DFT results

GGA-PBEsol predicts that the Mg_Co defect in Heusler Co2MnGa (substituted fraction x = 1/16) has a N(E) within ~0.4 eV of E_F of 0.698 states/eV per atom, a spin polarization near E_F of 50.19 %, a total magnetic moment per cell of 32.09 Bohr magnetons and a maximum local spin moment of 2.678 Bohr magnetons.
GFN1-xTB (tight binding) predicts that Si7C5 in Pm, #6 has a N(E) within ~0.4 eV of E_F of 0.187 states/eV per atom.
GGA-PBEsol predicts that YGa4Al in Pmma has a N(E) within ~0.4 eV of E_F of 0.367 states/eV per atom.
LDA predicts that the Cu_Ni defect in Sc3Ni4Ge2Si2 in Immm, #71 (Cu doping level: 25%) has a N(E) within ~0.4 eV of E_F of 0.509 states/eV per atom.
LDA gives the Au_Sb⁰ defect in Au2Ga2Sb in P63/mmc, #194 (supercell of 30 atoms) a N(E) within ~0.4 eV of E_F of 0.356 states/eV per atom.
HISS gives Sr2Mg6Zn3 in P31m, #157 a N(E) within ~0.4 eV of E_F of 0.515 states/eV per atom.
r²SCAN+SOC predicts that AgIn5 in I4/mcm, #140 has a N(E) within ~0.4 eV of E_F of 0.376 states/eV per atom.
r²SCAN gives Ta4Mo2RuCo in R-3m, #166 a N(E) within ~0.4 eV of E_F of 0.402 states/eV per atom, a spin polarization near E_F of 26.92 % and a maximum local spin moment of 1.529 Bohr magnetons.
r²SCAN predicts that the V_Ti⁰ defect in TiTaWRu in P4mm, #99 (supercell of 32 atoms) has a N(E) within ~0.4 eV of E_F of 0.635 states/eV per atom.
HSE06+D3(BJ) predicts that a neutral Se vacancy (site 3 of 7) in Hf2Ta2Se7Te in Pm (24-atom cell) has a N(E) within ~0.4 eV of E_F of 0.169 states/eV per atom.
r²SCAN gives the Zr_i⁰ defect in Zr2Ga in P63/mmc, #194 (supercell of 36 atoms) a N(E) within ~0.4 eV of E_F of 0.809 states/eV per atom.
MS2 gives NbO-type WN a N(E) within ~0.4 eV of E_F of 0.288 states/eV per atom.